Computed values

* AuO2F [C2221]: r²SCAN+D3(BJ) (remark: doubtful) calculated bandgap 0.9 eV
* CsNiRhCl6 [P-31m]: DFT-PBEsol atomic volume 28 A^3/atom
* Zr3Ta5N6 [C2/m], lattice parameters set to Ta5Nb3N6 values: HSE12+SOC electronic density of states near the Fermi level (within about 0.4 eV) 0.267 states/eV per atom
* SrCu7O12 [Im-3]: MACE-MPA-0 (machine-learned potential) incompressibility 153 GPa
* Ti2Co3NiSiGe3 [P1], -2% [100] uniaxial strain: DFT-r2SCAN electronic density of states near the Fermi level (within about 0.2 eV) 0.672 states/eV per atom, strain energy 3.898 meV atom⁻¹, σ (uniaxial, tension positive) -5.034 GPa
* Hf3NbC2Si2 [P-6m2]: PET-MAD-S 1.6 (machine-learned potential) G_Hill 92.27 GPa, Hill Young's modulus E_H 232.1 GPa, maximum phonon frequency at Γ (simulation cell) 581.6 cm-1, configurational energy (P3m1 ordering taken as zero) -6.487 meV atom⁻¹, VRH Poisson's ratio 0.258, aggregate compressional wave velocity V_P 5.385 km s⁻¹
* Ag2InAsTe4 [I-4]: mTASK calculated bandgap 0.9 eV
* PtPdZnGa [P4mm]: DFT (LDA) formation enthalpy -0.6 eV/atom
* TaW3 [Immm], -3% isotropic strain within the (100) plane: EAM (force field) atomic volume 16 A^3/atom
* TaNb3Ni2Si4 [Cm]: DFT-PBEsol atomic volume 14 A^3/atom
* V10NbW [C2/m], C2/m order: DFT-PBEsol electronic density of states near the Fermi level (within about 0.4 eV) 1.480 states/eV per atom
* Li2MgNi3H9 [P-3m1]: DFT-HSE06 electronic density of states near the Fermi level (within about 0.4 eV) 0.106 states/eV per atom
* HfZr2TiTe8 [P2/m], at p = 2 GPa: r²SCAN+D3(BJ) atomic volume 28 A^3/atom
* IrO2 [P42/mnm], +6.75% shear strain between [110] and [001]: DFT-r2SCAN electronic density of states near the Fermi level (within about 0.2 eV) 0.481 states/eV per atom, strain energy 17.64 meV atom⁻¹, stress in shear 7.871 GPa
* ScPt2Ag [P4/mmm]: r²SCAN-L formation enthalpy -0.8 eV/atom
* zinc-blende MgS: DFT-r2SCAN static dielectric constant ε_0 6 [observed: MgS (rock salt, Fm-3m): static permittivity = 11]
* Ba5V5O14 [P-3m1]: DFT-PBEsol (remark: doubtful) atomic volume 14 A^3/atom
* C4Br4S3 [P-1]: r²SCAN+rVV10 conduction-band effective mass 1.39 mₑ
* Co4Pd5PtNi2 [P1], P1-ordered, unlike-pair fraction 25%: EAM (force field) atomic volume 13 A^3/atom
* TlNiAlF6 [P312]: CHGNet 0.3.0 (machine-learned potential) elastic constant C44 9.35 GPa, VRH Poisson's ratio 0.328, aggregate compressional wave velocity V_P 3.450 km s⁻¹, transverse wave speed c_T in a polycrystalline solid 1.744 km s⁻¹, Debye temperature derived from elastic moduli 231.2 K
* CdZnTiSe4 [I-4]: TPSS (remark: doubtful) conduction-band effective mass 0.64 mₑ
* Cd2Sn2Se3Te [P4mm]: DFT-r2SCAN density 6.464 g/cc, mean nearest-neighbour distance 2.860 Å, a-axis lattice constant 4.218 Å, cell parameter along the c axis 11.94 Å, average distance from the Cd site to its 6 nearest neighbors 2.963 Å
* Zr4PdPtNi2Si4 [Pm]: DFT-r2SCAN direction-averaged hole mass m_h (harmonic mean) 0.769 mₑ
* WPd4 [I4/m]: PBEsol+DMFT largest long-lived d-shell local moment in the paramagnetic state 0.019 Bohr magnetons, max. d-shell μ_inst 0.770 Bohr magnetons, ratio of the quasiparticle effective mass to the band mass 1.029
* TaNbRu2Ir4 [Pmm2]: DFT-r2SCAN electronic density of states near the Fermi level (within about 0.2 eV) 0.645 states/eV per atom
* TiNi5Cu2 [I4/mmm], +1.6% isotropic strain within the (001) plane: HSE12 calculated bandgap 0.0 eV
* ScSbS [P4/nmm]: DFT-r2SCAN formation enthalpy -1.2 eV/atom
* SrHOF [P63mc], shear strain of +4.5% between the [1-100] and [11-20] directions: WC conduction-band effective mass 0.48 mₑ
* Ca2TeF2 [P-3m1]: DFT-r2SCAN incompressibility 52 GPa
* Y2InGa2As5 [I4mm]: MACE-MPA-0 (machine-learned potential) atomic volume 23 A^3/atom
* MgSn5Se6 [C2/m]: optPBE-vdW (remark: doubtful: the gap is so narrow that the bands may be inverted) conduction-band effective mass 0.18 mₑ
* Co3AgCu4 [P2/m]: PET-OMat-S (machine-learned potential) (remark: without LO-TO splitting) top zone-centre optical mode 271 cm-1